* Hg₂SeTe (R3m): MACE-MPA-0 (machine-learned potential) E_form -0.19 eV/atom
* manganese gallium phosphide Mn₃GaP (Pm3̄m): SevenNet-l3i5 (machine-learned potential) (remark: not the ground state) E_form 0.03 eV/atom
* hafnium niobium nitride Hf₂Nb₃N₅ (P6̄m2): PET-OMat-S (machine-learned potential) E_form -1.27 eV/atom
* niobium titanium sulfide NbTiS₄ (Pmn2₁): LAK (remark: doubtful: it includes the strain energy of another functional's geometry) E_form -1.24 eV/atom